{"formula": "Sn2Pb3Se2Te3", "sg": "R-3m", "xc": "PET-OMat-S (machine-learned potential)", "VRH shear modulus G [GPa]": 20.89, "polycrystalline Young's modulus (Hill) [GPa]": 53.84, "elastic stiffness coefficient c11 [GPa]": 69.49, "elastic stiffness coefficient c12 [GPa]": 23.83, "elastic stiffness coefficient c13 [GPa]": 34.73, "elastic stiffness coefficient c33 [GPa]": 56.77}
{"formula": "tetragonal TaNbSe₈", "sg": "P422", "xc": "PET-OMat-S (machine-learned potential)", "VRH shear modulus G [GPa]": 33.42, "polycrystalline Young's modulus (Hill) [GPa]": 82.20, "elastic stiffness coefficient c11 [GPa]": 101.6, "elastic stiffness coefficient c12 [GPa]": 27.64, "elastic stiffness coefficient c13 [GPa]": 17.20, "elastic stiffness coefficient c33 [GPa]": 130.2}
{"formula": "monoclinic Ba₂AlSnP", "sg": "P2₁/m", "xc": "PBEsol", "VRH shear modulus G [GPa]": 16.42, "polycrystalline Young's modulus (Hill) [GPa]": 41.36, "Poisson's ratio (Voigt–Reuss–Hill average)": 0.259, "longitudinal sound speed in the polycrystalline material [km s⁻¹]": 3.370, "polycrystalline shear wave velocity [km s⁻¹]": 1.921, "Debye temperature derived from elastic moduli [K]": 196.8}
{"formula": "MgHg3S2Se2", "sg": "R3m", "case": "on the lattice of MgCd3S2Se2", "xc": "r2SCAN", "VRH shear modulus G [GPa]": 14.29, "polycrystalline Young's modulus (Hill) [GPa]": 39.67, "elastic stiffness coefficient c11 [GPa]": 82.08, "elastic stiffness coefficient c12 [GPa]": 48.29, "elastic stiffness coefficient c13 [GPa]": 44.48, "elastic stiffness coefficient c33 [GPa]": 90.83}
{"formula": "monoclinic C₈H₆S₂", "sg": "P2₁/c", "xc": "r2SCAN+D3(BJ)", "VRH shear modulus G [GPa]": 3.01, "polycrystalline Young's modulus (Hill) [GPa]": 8.28, "Poisson's ratio (Voigt–Reuss–Hill average)": 0.375}
{"formula": "tetragonal FeRhPd₂", "sg": "P4/mmm", "xc": "PET-OMat-S (machine-learned potential)", "VRH shear modulus G [GPa]": 74.41, "polycrystalline Young's modulus (Hill) [GPa]": 190.7, "elastic stiffness coefficient c11 [GPa]": 203.2, "elastic stiffness coefficient c12 [GPa]": 125.9, "elastic stiffness coefficient c13 [GPa]": 111.1, "elastic stiffness coefficient c33 [GPa]": 203.9}
{"formula": "MgHgCdS3", "sg": "P3m1", "xc": "PET-OMAD-S+D3(BJ) (machine-learned potential)", "VRH shear modulus G [GPa]": 14.39, "polycrystalline Young's modulus (Hill) [GPa]": 40.10, "elastic stiffness coefficient c11 [GPa]": 87.93, "elastic stiffness coefficient c12 [GPa]": 54.04, "elastic stiffness coefficient c13 [GPa]": 47.71, "elastic stiffness coefficient c33 [GPa]": 91.64}
{"formula": "CaP2GeO6", "sg": "R-3", "xc": "PBEsol", "remark": "doubtful: the cell's symmetry or starting geometry may have kept it from a lower structure", "VRH shear modulus G [GPa]": 24.58, "polycrystalline Young's modulus (Hill) [GPa]": 65.78, "elastic stiffness coefficient c11 [GPa]": 134.1, "elastic stiffness coefficient c12 [GPa]": 71.21, "elastic stiffness coefficient c13 [GPa]": 58.33, "elastic stiffness coefficient c33 [GPa]": 57.73}
{"formula": "cubic La₃Cu₄In₄", "sg": "I4̄3m", "xc": "PET-OMat-S (machine-learned potential)", "VRH shear modulus G [GPa]": 23.57, "polycrystalline Young's modulus (Hill) [GPa]": 63.20, "elastic stiffness coefficient c11 [GPa]": 87.61, "elastic stiffness coefficient c12 [GPa]": 55.34, "elastic stiffness coefficient c44 [GPa]": 30.39, "Poisson's ratio (Voigt–Reuss–Hill average)": 0.341}
{"formula": "Co4Pd4PtCu4", "sg": "I4/m", "xc": "PET-OMat-S (machine-learned potential)", "VRH shear modulus G [GPa]": 58.38, "polycrystalline Young's modulus (Hill) [GPa]": 156.7, "elastic stiffness coefficient c11 [GPa]": 218.2, "elastic stiffness coefficient c12 [GPa]": 129.9, "elastic stiffness coefficient c13 [GPa]": 144.5, "elastic stiffness coefficient c33 [GPa]": 211.1}
{"formula": "Sr4Bi2O", "sg": "I4mm", "xc": "r2SCAN", "VRH shear modulus G [GPa]": 26.38, "polycrystalline Young's modulus (Hill) [GPa]": 64.20, "elastic stiffness coefficient c11 [GPa]": 84.66, "elastic stiffness coefficient c12 [GPa]": 21.26, "elastic stiffness coefficient c13 [GPa]": 21.78}
{"formula": "trigonal Ba₃Ta₂CrO₉", "sg": "P3̄m1", "xc": "MACE-MPA-0 (machine-learned potential)", "VRH shear modulus G [GPa]": 61.94, "polycrystalline Young's modulus (Hill) [GPa]": 139.6, "elastic stiffness coefficient c11 [GPa]": 166.1, "elastic stiffness coefficient c12 [GPa]": 24.90, "elastic stiffness coefficient c13 [GPa]": 4.00, "elastic stiffness coefficient c33 [GPa]": 164.8}
{"formula": "WCo3Al2", "sg": "P4/mmm", "xc": "EAM (force field)", "remark": "doubtful: it relaxed to a cell whose proportions differ from the given one's by over 8%", "VRH shear modulus G [GPa]": 39.34, "polycrystalline Young's modulus (Hill) [GPa]": 106.5, "elastic stiffness coefficient c11 [GPa]": 198.8, "elastic stiffness coefficient c12 [GPa]": 80.27, "elastic stiffness coefficient c13 [GPa]": 116.2, "elastic stiffness coefficient c33 [GPa]": 116.5}
{"formula": "orthorhombic Sc₄O", "sg": "Cmce", "xc": "MACE-MPA-0 (machine-learned potential)", "VRH shear modulus G [GPa]": 43.44, "polycrystalline Young's modulus (Hill) [GPa]": 111.0, "Poisson's ratio (Voigt–Reuss–Hill average)": 0.277, "longitudinal sound speed in the polycrystalline material [km s⁻¹]": 6.481, "polycrystalline shear wave velocity [km s⁻¹]": 3.599, "Debye temperature derived from elastic moduli [K]": 444.2}
{"formula": "OsNi6Cu", "sg": "P4/mmm", "xc": "MACE-MPA-0 (machine-learned potential)", "VRH shear modulus G [GPa]": 97.64, "polycrystalline Young's modulus (Hill) [GPa]": 253.6, "elastic stiffness coefficient c11 [GPa]": 292.7, "elastic stiffness coefficient c12 [GPa]": 164.1, "elastic stiffness coefficient c13 [GPa]": 169.4, "elastic stiffness coefficient c33 [GPa]": 298.2}
{"formula": "orthorhombic Sc₄AsSe₃", "sg": "Cmmm", "xc": "SevenNet-l3i5 (machine-learned potential)", "VRH shear modulus G [GPa]": 37.38, "polycrystalline Young's modulus (Hill) [GPa]": 98.15, "Poisson's ratio (Voigt–Reuss–Hill average)": 0.313, "longitudinal sound speed in the polycrystalline material [km s⁻¹]": 5.262, "polycrystalline shear wave velocity [km s⁻¹]": 2.746, "Debye temperature derived from elastic moduli [K]": 333.7}